DFT results

compound, case, functional, remark, result
amorphous SiO2 surface carrying 4.1 × 10¹⁴ OH/cm², "band of the Si-O stretch of OH bonded to Si (mixed with the motion of the slab's own bonds; the lower in wavenumber of 2 such; one mode per cell) at the reacting site before the step O-H* + SiMe3Cl → O-SiMe2Cl* + CH4, slab model with a cell area of 1.5 nm²", r²SCAN+rVV10, "one small patch, and a learned potential made the glass; less sure, as it couples to atoms that were held", contribution of the assigned motion to the band 60 %
amorphous indium-zinc oxide (5:1 In:Zn), "O atom (bonded to 4 In; 2.52 Å from the defect) at interstitial H (charge -1; as H on metal; nearest metals In at 2.0 Å, In at 2.0 Å, In at 2.7 Å, In at 3.1 Å and In at 3.2 Å)", r²SCAN, "not checked against measurements; a learned potential made the glass; usually not the lowest form at this charge; includes a lasting rearrangement of the glass; without the cell's charged background, about 0.2 eV higher per unit of positive charge; with the core hole its sign may differ", "initial-state O 1s core-level binding energy shift relative to the O average in the defect-free film 0.21 eV; ΔE_B(O 1s, initial state) with respect to the same site in the defect-free cell -0.23 eV"
non-crystalline Al2O3 with 7.2 surface OH groups per square nanometer, "reaction O-H* + MoO2Cl2 → O-MoO2Cl* + HCl at a full inhibitor layer of methanesulfonic acid (bound by MeSO3H + OH* → CH3SO3* + H2O; 3.6 per nm²), 1.11 nm² periodic slab model", ωB97M-V//r²SCAN+rVV10, not checked against measurements; one patch of a glass that a learned potential made; the slab has a lower form, transition-state energy relative to the separated reactants 1.05 eV; energy barrier with respect to the adsorbed state 2.03 eV; ΔE_r for forming the adsorbed products from the non-interacting reactants 0.09 eV; reaction energy between isolated reactants and isolated products 0.30 eV
amorphous InGaZnO4 of low density (5.24 g/cm³), "H atom (of a hydroxyl; nearest O at 0.968 and 2.41 Å; its O has Ga at 1.96 Å (which has 5 O), Zn at 1.98 Å (4 O)) at interstitial H (charge -1; as a hydroxyl; nearest metals Ga at 2.4 Å, Zn at 2.5 Å, Ga at 3.1 Å, Ga at 3.6 Å and Zn at 3.6 Å)", LAK on r²SCAN geometries, "such values missed their lab check, which had only other elements; a learned potential made the glass; it may ionize in a larger cell; metals trap two of the electrons, and in HSE06 such forms are almost never as stable as charge +1; includes a lasting rearrangement of the glass", quadrupolar coupling C_Q(²H) 0.292 MHz; electric field gradient asymmetry parameter 0.06